DFT results

Within HSE06-D3//r2SCAN+rVV10, HexSH adsorbed on amorphous SiO2 with 2.1 OSiMe3 and 2.1 OH per nm² (coverage 0.69 per nm², intact) (remark: not checked against measurements; one small patch, and a learned potential made the glass; the surface is metastable, as it has a lower form) is found to have an Ead (negative values indicate attraction to the surface) of -0.73 eV.

Within r2SCAN+rVV10//rev-vdW-DF2, MoCl4 adsorbed on Mo(110) precovered with 14.3 Zn per nm² (1.12 nm² cell) (remark: the same calculation in rev-vdW-DF2 missed its lab check on clean surfaces) is found to have an adsorption energy, with more negative values meaning stronger binding of -2.86 eV.

Within vdW-DF2, InMe3 adsorbed on TiN(111), with a full layer of NH in the places of the next N (associative (non-dissociative) adsorption at 1.08 nm⁻²) (remark: not checked against measurements; an idealized termination) is found to have an Ead (negative values indicate attraction to the surface) of -0.55 eV.

Within RPBE-D3//r2SCAN+rVV10, SF6 adsorbed on bare AlN(10-10) (coverage 1.08 per nm², intact) (remark: not checked against measurements; at best metastable, as a reacted form is lower in r2SCAN+rVV10) is found to have an Ead (negative values indicate attraction to the surface) of -0.26 eV.

Within HSE06-D3//r2SCAN+rVV10, CHF3 adsorbed on Si(100)-(2×1), with one F on each dimer atom (coverage 0.85 per nm², intact) (remark: not checked against measurements) is found to have an Ead (negative values indicate attraction to the surface) of -0.22 eV.

N₂H₄ adsorbed on monolayer MoS₂ (freestanding) (associative (non-dissociative) adsorption at 0.72 nm⁻²) was studied in ωB97M-V//r2SCAN+rVV10 (remark: not checked against measurements), where its Ead (negative values indicate attraction to the surface) equals -0.28 eV.

SiI₃OC(CH₃)(CHC(CH₃)(O))/PtSi(011) (Si-terminated, cell axes b < a < c) was studied in r2SCAN+rVV10//rev-vdW-DF2 (remark: the same calculation in rev-vdW-DF2 missed its lab check; a lower, chelated state may have been missed), where its adsorption energy, with more negative values meaning stronger binding equals -3.20 eV and its formation energy with gas-phase CH₄, H₂O, SiH₄, HI and H₂ molecules as reference equals 0.30 eV.

Within r2SCAN+rVV10, SiH(NMe2)3 adsorbed on bare W(110) (associative (non-dissociative) adsorption at 0.88 nm⁻²) (remark: this method missed its lab check; at best metastable, as a reacted form is lower in r2SCAN+rVV10) is found to have an Ead (negative values indicate attraction to the surface) of -2.29 eV.

GeH₄ adsorbed on the hydroxylated (0001) surface of α-Al₂O₃, with 15.3 bridging OH groups per nm² (associative (non-dissociative) adsorption at 0.73 nm⁻²) was studied in r2SCAN+rVV10 (remark: not checked against measurements), where its Ead (negative values indicate attraction to the surface) equals -0.28 eV.

Within rev-vdW-DF2//r2SCAN+rVV10, N2H4 adsorbed on hydroxylated hexagonal La2O3(0001), with 10.0 OH per nm² (coverage 0.83 per nm², intact) (remark: not checked against measurements; distant slab atoms move, so it may depend on the cell's size; one of several forms of this termination; the surface is metastable, as it has a lower form; a bond of the surface opens) is found to have an Ead (negative values indicate attraction to the surface) of -0.89 eV.

CO adsorbed on bare Rh(111) (coverage 1.01 per nm², intact) was studied in RPBE (remark: the same calculation in r2SCAN+rVV10 missed its lab check), where its Ead (negative values indicate attraction to the surface) equals -1.60 eV.

HfCl₄ adsorbate on 4H-SiC(0001) with a complete Si–H termination layer (associative (non-dissociative) adsorption at 1.02 nm⁻²) was studied in RPA+rSE@PBEsol//r2SCAN+rVV10 (remark: not checked against measurements), where its Ead (negative values indicate attraction to the surface) equals -0.30 eV.

CH₂NH(ads) on RuAl(100) with Al termination was studied in r2SCAN+rVV10//rev-vdW-DF2 (remark: the same calculation in rev-vdW-DF2 missed its lab check), where its adsorption energy, with more negative values meaning stronger binding equals -1.69 eV and its energy of formation from CH₄(g), NH₃(g) and H₂(g) equals 0.99 eV.

VCp2 adsorbed on bare Cu(111) (coverage 1.14 per nm², intact) was studied in rev-vdW-DF2 (remark: the same calculation in r2SCAN+rVV10 missed its lab check), where its Ead (negative values indicate attraction to the surface) equals -0.61 eV.

HCN adsorbed on Al-terminated γ-TiAl(110) was studied in RPBE//rev-vdW-DF2 (remark: the same calculation in rev-vdW-DF2 missed its lab check), where its adsorption energy, with more negative values meaning stronger binding equals -1.65 eV and its energy of formation from CH₄(g), NH₃(g) and H₂(g) equals 1.55 eV.

Within r2SCAN+rVV10, the TiCl₄ adsorption complex on clean Al(111) (associative (non-dissociative) adsorption at 0.91 nm⁻²) (remark: this method missed its lab check) is found to have an Ead (negative values indicate attraction to the surface) of -1.13 eV.